First-principles data

Crystal & Space group & Case & Theory & Theoretical widest gap in the density of states around EF [eV] & Theoretical highest occupied to lowest unoccupied eigenvalue gap [eV] \\
\hline
tavorite CoLiSO4F & - & substitutional bismuth impurity at the cobalt site (Bi_Co) (site 1 of 2), substitution level 1/4 & r2SCAN+rVV10 & 0.998 & 0.000 \\
thortveitite-type Sc2Ge2O7 & - & substitutional niobium impurity at the germanium site (Nb_Ge), substitution level 1/6 & AM05 & 3.815 & 0.220 \\
Mg2CdHgTe4 & I-4 & neutral Mg interstitial, 32-atom cell & HSE06 & 1.144 & 1.144 \\
Al6P3AsSb2 & Pm, #6 & neutral phosphorus antisite on the aluminum site (P_Al) (site 5 of 6), 24 atoms per supercell & HSE06 & 0.274 & 0.274 \\